bare Co(0001), MoF6 adsorbed, 0.84 nm² cell
functional: r²SCAN+rVV10
molecular adsorption energy (negative if bound): -1.83 eV

bare Cu(111) surface, RuO4 adsorbed on a full inhibitor layer of ethanethiol (bound by EtSH → C2H5S* + ½ H2; 6.1 per nm²), less one molecule per cell,, 1.48 nm² cell
functional: optB88-vdW//r²SCAN+rVV10
remark: not checked against measurements; the inhibitors move aside, over an unknown barrier
molecular adsorption energy (negative if bound): -2.48 eV

amorphous Ta2O5 surface bearing 4.7 OH groups per nm², bis(ethylcyclopentadienyl)ruthenium adsorbed on a full inhibitor layer of acetylacetone (enol) (bound by Hacac + OH* → C5H7O2* + H2O; 3.1 per nm²), 1.27 nm² cell
functional: HSE06-D3(BJ)//r²SCAN+rVV10
remark: not checked against measurements; crowded by its periodic images; one patch of a glass that a learned potential made; the slab has a lower form
molecular adsorption energy (negative if bound): -0.95 eV

bare Ru(0001), bis(cyclopentadienyl)ruthenium adsorbed on a full inhibitor layer of pyridine (bound by pyridine → pyridine*; 2.5 per nm²), less one molecule per cell,, 1.57 nm² cell
functional: optB88-vdW//r²SCAN+rVV10
remark: not checked against measurements
molecular adsorption energy (negative if bound): -0.63 eV

amorphous SiO2 surface bearing 4.1 OH groups per nm², MoOCl4 adsorbed on a full inhibitor layer of acetic acid (bound by AcOH + OH* → C2H3O2* + H2O; 3.4 per nm²), 1.45 nm² cell
functional: HSE06-D3(BJ)//r²SCAN+rVV10
remark: not checked against measurements; one patch of a glass that a learned potential made; the slab has a lower form
molecular adsorption energy (negative if bound): -1.04 eV

amorphous Si3N4 film surface with NH2 and NH site densities of 4.3 and 4.3 nm⁻², respectively, MoO2Cl2 adsorbed on a full inhibitor layer of pinacolborane (bound by HBpin + H* → BC6H12O2* + H2; 1.7 per nm²), less one molecule per cell,, 1.16 nm² cell
functional: r²SCAN+rVV10
remark: not checked against measurements; one patch of a glass that a learned potential made; the slab has a lower form
molecular adsorption energy (negative if bound): -1.47 eV

bare Mo(110), triethylaluminium adsorbed on a full inhibitor layer of (dimethylamino)trimethylsilane (bound by SiMe3(NMe2) → SiC5H14N* + ½ H2; 2.0 per nm²), less one molecule per cell,, 1.54 nm² cell
functional: optB88-vdW//r²SCAN+rVV10
remark: not checked against measurements
molecular adsorption energy (negative if bound): -2.31 eV

bare Pt(111) surface, HfCl4 adsorbed on a full inhibitor layer of aniline (bound by aniline → aniline*; 1.8 per nm²), 1.67 nm² cell
functional: rev-vdW-DF2//r²SCAN+rVV10
remark: not checked against measurements; it binds more strongly between the inhibitors
molecular adsorption energy (negative if bound): -1.12 eV